Calculated properties

Formula, Symmetry, Case, Theory, Remark, Result
Hf₄ZnInC₂, P6̄m2, -, r²SCAN, -, density of states N(E) averaged over approximately EF ± 0.2 eV 0.453 states/eV per atom
KSr₂RuO₅, Immm, "(010) surface, film 6.1 angstroms in thickness", GGA-PBEsol, not the ground state, density of states N(E) averaged over approximately EF ± 0.2 eV 0.453 states/eV per atom; electron spin polarization in an energy window around EF 20.04 %; highest spin magnetic moment among all atomic sites 1.219 Bohr magnetons
V₂MoFe, Fm3̄m, "(110) surface, film 6.2 angstroms in thickness", GGA-PBEsol, -, density of states N(E) averaged over approximately EF ± 0.2 eV 1.086 states/eV per atom
Sc2Zr2N3, C2/m, -, r2SCAN+SOC, -, density of states N(E) averaged over approximately EF ± 0.2 eV 0.360 states/eV per atom
BaCuAlSi₂, I4̄m2, "(100) surface, film 8.7 angstroms in thickness", GGA-PBEsol, -, density of states N(E) averaged over approximately EF ± 0.2 eV 0.333 states/eV per atom
V₈Cr, I4/mmm, "(100) surface, film 8.8 angstroms in thickness", HSE03, -, density of states N(E) averaged over approximately EF ± 0.2 eV 0.834 states/eV per atom
Sc₂Ni₂Si, Immm, -, r2SCAN+rVV10, -, density of states N(E) averaged over approximately EF ± 0.2 eV 0.720 states/eV per atom
YAuBi₂, -, "(101) slab, ~8 Å slab cut parallel to {112} of the tetragonal parent structure, with Sb occupying the outermost Bi sites", rev-vdW-DF2, -, density of states N(E) averaged over approximately EF ± 0.2 eV 0.473 states/eV per atom